First-principles data

1. Al6P2As3Sb (Pm): HSE06 lattice constant a 5.679 Å, lattice constant b 4.023 Å, lattice constant c 12.10 Å
2. AlB2-type YB<sub>2</sub> (P6/mmm, #191), Al substituting for B, 1 in 16: r2SCAN lattice constant a 3.357 Å, lattice constant c 3.909 Å, mean distance from the doped site to its 3 nearest neighbours 2.109 Å, change in volume per atom 4.720 %
3. Ti2NbAl5 (I4/mmm), Zn substituting for Al (next to 8 Al and 4 Nb), 1 in 25: r2SCAN lattice constant a 3.936 Å, lattice constant c 16.36 Å, mean distance from the doped site to its 12 nearest neighbours 2.835 Å, change in volume per atom -0.176 %
4. CoNi<sub>2</sub>Zn (P4/mmm, #123): r2SCAN lattice constant a 2.535 Å, lattice constant c 6.929 Å, density 9.015 g/cm³, mean distance to the nearest neighbour 2.472 Å, shortest distance between two atoms 2.451 Å
5. MgZr<sub>6</sub>Sn (P-6m2, #187), In substituting for Sn, 1 in 6: r2SCAN lattice constant a 6.330 Å, lattice constant c 5.172 Å, mean distance from the doped site to its 12 nearest neighbours 3.161 Å, change in volume per atom 0.096 %
6. PtAuAgZn (P4mm), Mn substituting for Pt, 1 in 8: r2SCAN lattice constant a 2.864 Å, lattice constant c 7.729 Å, mean distance from the doped site to its 12 nearest neighbours 2.782 Å, change in volume per atom 0.278 %
7. BaReF<sub>6</sub> (R-3m, #166): PBEsol lattice constant a 7.462 Å, lattice constant c 7.331 Å
8. ordered Mg<sub>0.8</sub>Zn<sub>0.2</sub>S<sub>0.8</sub>Te<sub>0.2</sub> (Cm, #8): PBEsol lattice constant a 7.046 Å, lattice constant b 4.075 Å, lattice constant c 16.66 Å, density 2.935 g/cm³, mean distance to the nearest neighbour 2.439 Å, mean distance from Te to its 4 nearest neighbours 2.626 Å
9. SrMgPdGe2 (I-4m2), In substituting for Pd, 1 in 5: r2SCAN lattice constant a 4.361 Å, lattice constant c 11.23 Å, mean distance from the doped site to its 4 nearest neighbours 2.782 Å, change in volume per atom 2.746 %
10. alpha-Ti<sub>3</sub>AlC<sub>2</sub>, Pb substituting for Ti (6-fold site), 1 in 24: r2SCAN lattice constant a 3.093 Å, lattice constant c 18.68 Å, mean distance from the doped site to its 6 nearest neighbours 2.329 Å, change in volume per atom 1.778 %
11. Cu<sub>7</sub>In (Fm-3m, #225), Fe substituting for Cu (next to 10 Cu and 2 In), 1 in 28: r2SCAN lattice constant a 7.411 Å, mean distance from the doped site to its 12 nearest neighbours 2.623 Å, change in volume per atom 0.237 %
12. Ga<sub>6</sub>Al<sub>2</sub>N<sub>3</sub>As<sub>5</sub> (P1, #1): r2SCAN lattice constant a 3.679 Å, lattice constant b 6.402 Å, lattice constant c 12.17 Å
13. Mg<sub>3</sub>RhAl<sub>3</sub>Si<sub>2</sub> (P31m, #157): r2SCAN lattice constant a 6.659 Å, lattice constant c 3.972 Å
14. YScCSe (P6<sub>3</sub>mc, #186): r2SCAN lattice constant a 3.642 Å, lattice constant c 12.77 Å
15. Bi3Te2S (P-3m1), Ti substituting for Bi (next to 3 Bi), 1 in 18: r2SCAN+D3(BJ) lattice constant a 4.315 Å, lattice constant c 23.35 Å, mean distance from the doped site to its 3 nearest neighbours 2.911 Å, change in volume per atom -2.218 %
16. KSc<sub>2</sub>F<sub>7</sub> (Cmmm, #65), Ti substituting for Sc, 25% Ti: HSE06 lattice constant a 6.537 Å, lattice constant b 10.59 Å, lattice constant c 4.044 Å, mean distance from the doped site to its 7 nearest neighbours 2.044 Å, change in volume per atom -1.633 %
17. MnCo<sub>4</sub>In (F-43m, #216): r2SCAN lattice constant a 6.787 Å
18. Ta<sub>2</sub>N (P-31m, #162), O substituting for N (site 2 of 2), 16.7% O: r2SCAN lattice constant a 5.290 Å, lattice constant c 4.965 Å, mean distance from the doped site to its 6 nearest neighbours 2.176 Å, change in volume per atom 0.267 %
19. CrB4 (Immm), P substituting for B, 1 in 24: r2SCAN lattice constant a 2.910 Å, lattice constant b 4.753 Å, lattice constant c 5.482 Å, mean distance from the doped site to its 4 nearest neighbours 1.969 Å, change in volume per atom 3.004 %
20. K<sub>2</sub>MgCl<sub>2</sub>I<sub>2</sub> (I4/mmm, #139), Te substituting for Cl, 1 in 10: HSE06 lattice constant a 5.123 Å, lattice constant c 17.97 Å, mean distance from the doped site to its 2 nearest neighbours 2.791 Å, change in volume per atom 3.038 %
21. Zr<sub>3</sub>GeO (Cmcm, #63): r2SCAN lattice constant a 3.543 Å, lattice constant b 11.07 Å, lattice constant c 8.563 Å, density 7.168 g/cm³, mean distance to the nearest neighbour 2.389 Å, shortest distance between two atoms 2.233 Å
22. FeIr<sub>7</sub> (I4/mmm, #139), Ru substituting for Fe, 1 in 4: PBEsol lattice constant a 5.385 Å, lattice constant c 7.618 Å, mean distance from the doped site to its 12 nearest neighbours 2.697 Å, change in volume per atom 0.329 %
23. CoAuIn (Imma): r2SCAN lattice constant a 5.480 Å, lattice constant b 6.814 Å, lattice constant c 6.106 Å, density 10.80 g/cm³, mean distance to the nearest neighbour 2.666 Å, mean distance from Co to its 10 nearest neighbours 2.681 Å
24. Y<sub>2</sub>CdGe<sub>2</sub> (P4/mbm, #127), Sn substituting for Ge, 1 in 12: r2SCAN lattice constant a 7.340 Å, lattice constant c 4.214 Å, mean distance from the doped site to its nearest neighbour 2.631 Å, change in volume per atom 1.516 %